First-principles data

Q: What does r²SCAN+rVV10 give for FePdSb4 in P21/c?
A: The ρ_calc is 8.02 g/cm³, the signed distance to the hull of all other phases (positive above) is 91 meV atom⁻¹, the cohesive energy (E_coh) is 3.52 eV atom⁻¹ and the DOS at the Fermi level is 0.34 per eV per atom.

Task: estimate the r²SCAN+rVV10 result for monoclinic Sb4Si2Te13 in P2, no. 3 (spin polarization neglected).
Answer: ρ_calc 5.90 g/cm³, cohesive energy (E_coh) 2.88 eV atom⁻¹ and DOS at the Fermi level 0.322 per eV per atom

Task: estimate the r²SCAN+rVV10 result for monoclinic GaGeF7 in P21/c, no. 14.
Answer: ρ_calc 4.52 g/cm³, signed distance to the hull of all other phases (positive above) 15 meV atom⁻¹ and cohesive energy (E_coh) 4.20 eV atom⁻¹

Q: What does r2SCAN give for ZrTiCr2SnGe in Pmc21?
A: The ρ_calc is 6.70 g/cm³, the signed distance to the hull of all other phases (positive above) is 173 meV atom⁻¹, the cohesive energy (E_coh) is 4.38 eV atom⁻¹ and the DOS at the Fermi level is 0.58 per eV per atom.